Calculated properties

HSE06 (relaxed in HSE06) run on self-trapped holes (a peroxide at charge +2) in amorphous Ga2O3, on atoms within a few Å of an O site at the top of the valence band, originally bonded to Ga at 1.84 Å, Ga at 1.92 Å, Ga at 2.11 Å, Fermi level at the conduction band minimum, against the perfect film (remark: a learned potential made the glass; not checked against measurements, and a related check on crystals missed; one site in one model; a lower form of another sort isn't counted) finished: ΔEf (charge +1) = 2.85 eV
HSE06 run on F on O's site in amorphous In-Ga-Zn oxide (In:Ga:Zn = 4:1:1), at an O site originally bonded to In at 2.12 Å, In at 2.15 Å, In at 2.17 Å, In at 2.20 Å, Fermi level at the conduction band minimum, against ½F2 and ½O2 (remark: a learned potential made the glass; not checked against measurements; one site in one model) finished: ΔEf (charge +1) = -0.98 eV
r2SCAN run on a-HfO2/a-InGaZnO4 interface with a nearby oxygen vacancy, d = 2.4 Å from interface 1 into a-InGaZnO4, first shell 1 Ga / 2 In / 1 Zn, EF = EV (a-InGaZnO4), μ ref. O2 molecule (remark: one site in one model; includes a wider rearrangement of the stack; not converged with the cell's size; a lower structure may be missing; not checked against measurements) finished: ΔEf, charge state +2 = -0.52 eV
optB88-vdW//rev-vdW-DF2 run on chain-C6 adsorbed on Si-terminated Mo3Si(110), chain-C6: a chain of bare carbon atoms (remark: the same calculation in rev-vdW-DF2 missed its lab check) finished: E_f (vs. CH4(g), H2(g)) = 10.42 eV
r2SCAN run on interstitial H near the interface of SiO2 on the polar faces of 4H-SiC, 1.0 Å into the 4H-SiC from interface 1, the Si face, (0001), of 4H-SiC against SiO2, bonded to 1 C + 1 Si at charge +1, bonded to 3 Si at charge -1, Fermi level at the VBM of 4H-SiC, against H2 molecules (remark: one site in one model; its depth differs with its charge; not checked against measurements) finished: ΔEf, charge state -1 = 3.70 eV
RPBE//rev-vdW-DF2 run on atomic C adsorbed on Si-terminated C49-TiSi2(021) (axes a < c < b) (remark: the same calculation in rev-vdW-DF2 missed its lab check) finished: E_f (vs. CH4(g), H2(g)) = 1.63 eV
r2SCAN run on interstitial N2 molecule in amorphous In-Ga-Zn oxide (In:Ga:Zn = 5:1:6), at a site beside a void where it rests at charge 0 as an N2 molecule, with N bonded to Zn at 2.42 Å, and N bonded to Zn at 2.31 Å, Fermi level at the conduction band minimum, against N2 gas (remark: a learned potential made the glass; not checked against measurements; without dispersion; one site in one model) finished: ΔEf (charge 0) = 1.20 eV
r2SCAN run on self-trapped holes (a peroxide at charge +2) in amorphous InGaZnO4 (cooled at 3 K/ps), on atoms within a few Å of an O site at the top of the valence band, originally bonded to Ga at 1.82 Å, Zn at 1.98 Å, Zn at 2.02 Å, Zn at 2.11 Å, Fermi level at the conduction band minimum, against the perfect film (remark: a learned potential made the glass; not checked against measurements, and a related check on crystals missed; one site in one model) finished: ΔEf (charge +2) = 2.83 eV
DD-PBE0 run on interstitial O2 molecule in amorphous In-Ga-Zn oxide (In:Ga:Zn = 5:1:3), cavity-adjacent position occupied in the 0 charge state by spin-triplet O2, both O atoms uncoordinated by metal, εF at the CBM, chemical potential taken from O2 gas (remark: a learned potential made the glass; not checked against measurements, and a related check on crystals missed; without dispersion; one site in one model) finished: ΔEf (charge 0) = 0.76 eV, ΔEf (charge -1) = 0.33 eV, ΔEf (charge -2) = 0.29 eV
HSE06 run on F interstitial in amorphous In-Ga-Zn-O (In:Ga:Zn = 10:1:1), fluoride site in the -1 state, F–cation distances 1.98 Å (Zn), 2.22 Å (In), 2.54 Å (In), EF at the CB edge, vs. ½F2 (remark: a learned potential made the glass; not checked against measurements; one site in one model) finished: ΔEf (charge -1) = -2.98 eV
optB88-vdW//rev-vdW-DF2 run on atomic Cu adsorbed on Al-terminated θ-CuAl2(001) precovered with 15.7 Al per nm², slab area 1.46 × 10⁻¹⁴ cm² per cell (remark: the same calculation in rev-vdW-DF2 missed its lab check on clean surfaces; the surface itself rearranges; an adsorbed state may be short-lived) finished: formation energy with solid elemental Cu as reference = -0.23 eV, ΔΔE_ads vs. clean surface (positive = weaker binding) = -0.59 eV
HSE06 run on Cl on O's site in amorphous In-Ga oxide (In:Ga = 3:1), at an O site originally bonded to Ga at 1.81 Å, Ga at 1.99 Å, In at 2.10 Å, Fermi level at the conduction band minimum, against ½Cl2 and ½O2 (remark: a learned potential made the glass; not checked against measurements; one site in one model) finished: ΔEf (charge +1) = 2.21 eV
rev-vdW-DF2 run on atomic B adsorbed on Al/Rh-terminated RhAl(110) (remark: this method missed its lab check) finished: E_f (vs. BH3(g), H2(g)) = -0.55 eV
optB88-vdW//rev-vdW-DF2 run on MoO(C2H4)F3_ads on molybdenum (110) (remark: the same calculation in rev-vdW-DF2 missed its lab check) finished: formation energy referenced to solid Mo and gas-phase CH4, HF, H2O and H2 = -3.41 eV
rev-vdW-DF2 run on SiI2OH adsorbed on Si-terminated tetragonal WSi2(112) (remark: this method missed its lab check; some starts fell apart, so it may be short-lived) finished: formation energy ΔEf with respect to gaseous H2O, SiH4, HI and H2 = -3.69 eV
optB88-vdW//rev-vdW-DF2 run on atomic Si adsorbed on Si-terminated CoSi2(111) precovered with 16.1 Si per nm², slab area 1.12 × 10⁻¹⁴ cm² per cell (remark: the same calculation in rev-vdW-DF2 missed its lab check on clean surfaces) finished: E_f (vs. SiH4(g), H2(g)) = 0.39 eV, ΔΔE_ads vs. clean surface (positive = weaker binding) = 0.46 eV